DFT results

Crystal; Symmetry; Case; Theory; Remark; θD from elastic constants [K]
rhombohedral MnInAsSe; R3m, No. 160; -; DFT (r2SCAN); not the ground state; 230.5
monoclinic Pt2NiAg3; C2/m, No. 12; -; DFT (PBEsol); -; 275.9
NiAs-type NbS; -; -; AM05; -; 541.1
rhombohedral LaCrH6; R-3m, No. 166; -; DFT (PBEsol); not the ground state; 453.9
orthorhombic ZnH2; Pbcn, No. 60; -; DFT (PBEsol); -; 448.6
orthorhombic TaCu3; Pmmn, No. 59; -; MACE-MPA-0 (machine-learned potential); -; 320.6
orthorhombic BaZnHgGa2; Imm2, No. 44; -; hybrid DFT (HSE06); -; 223.9
orthorhombic Ti4MoCo; Cmmm, No. 65; -; DFT (r2SCAN); -; 393.3
orthorhombic TiZr2C2; Immm, No. 71; in the unit cell of HfZr2C2; DFT (PBEsol); -; 549.5
Mg3ZnSe2Te2; R3m; -; DFT (PBEsol); -; 219.0
LaScO3; Imma; on the lattice of LaYO3; DFT (PBEsol); -; 366.1
rhombohedral Sr2SbI; R-3m, No. 166; -; DFT (r2SCAN); -; 176.0
rhombohedral AlZn2SbO6; R3, No. 146; in the unit cell of ScZn2SbO6; DFT (PBEsol); -; 521.5
orthorhombic HfSnS2Te2; Imma, No. 74; -; rev-vdW-DF2; -; 184.6
trigonal Ba2CaSe3; P-3m1, No. 164; -; DFT (PBEsol); -; 237.1
monoclinic Zn3Sn2Se2Te3; C2/m, No. 12; -; DFT (PBEsol); -; 201.1
Sr2PbSb2; Cmc21; -; DFT (r2SCAN); -; 157.3
orthorhombic RhSbS; Pmn21, No. 31; in the unit cell of RhAsS; DFT (r2SCAN); -; 408.1
orthorhombic Y2ScZn6Al6; Fmmm, No. 69; -; DFT (PBEsol); -; 424.1
orthorhombic CdFe2O4; Imma, No. 74; -; DFT (PBEsol); -; 440.1